Computed values

Formula	Case	Theory	Remark	Result
InGaZnO4 in a low-density amorphous state at 5.53 g/cm³	O atom (bonded to 3 In; 2.95 Å from the defect) at an O vacancy holding one H (charge -1; as H on metal; the missing O was bonded to 4 In; nearest metals In at 1.9 Å, In at 2.0 Å, In at 2.5 Å, In at 2.7 Å and Ga at 3.6 Å)	HSE06 on r²SCAN geometries	such values missed their lab check; a learned potential made the glass; metals trap two of the electrons, and in HSE06 such forms are almost never as stable as charge +1; includes a lasting rearrangement of the glass	¹⁷O quadrupolar coupling constant C_Q 3.70 MHz
amorphous In-Ga-Zn-O (In:Ga:Zn = 1:3:2)	O atom (bonded to 1 In, 1 Ga and 2 Zn; 3.44 Å from the defect) at an O vacancy (charge 0; the missing O was bonded to 2 Ga and 1 Zn; nearest metals Ga at 1.6 Å, Ga at 1.7 Å, Zn at 1.8 Å, Ga at 3.7 Å and Zn at 3.9 Å)	LAK on r²SCAN geometries	such values missed their lab check; a learned potential made the glass	¹⁷O quadrupolar coupling constant C_Q -1.59 MHz
a-In-Zn-O (cation ratio In:Zn = 5:1)	O atom (bonded to 4 In; 2.59 Å from the defect) at interstitial H (charge -1; as H on metal; nearest metals In at 1.8 Å, In at 2.6 Å, In at 2.7 Å, In at 3.0 Å and In at 3.1 Å)	r²SCAN	such values missed their lab check; a learned potential made the glass; usually not the lowest form at this charge	¹⁷O quadrupolar coupling constant C_Q -2.46 MHz; electric field gradient asymmetry parameter 0.74